crystal & symmetry & case & method & remark & net unpaired spin on all hafnium atoms combined [electrons] & net unpaired spin on all oxygen atoms combined [electrons] & net unpaired spin on all scandium atoms combined [electrons] & net unpaired spin on all zirconium atoms combined [electrons] \\
\hline
ordered Hf0.5Zr0.5O2 & Pc & scandium atom occupying a hafnium lattice site adjacent to a scandium atom occupying a hafnium lattice site (Sc_Hf–Sc_Hf), polar orthorhombic phase, alternating Hf/Zr (001) layers, charge state -1, S = 1/2, approximately C1 symmetry & r²SCAN on HSE06 geometries & this charge is never the stable one & 0.00 & 1.04 & -0.02 & -0.02 \\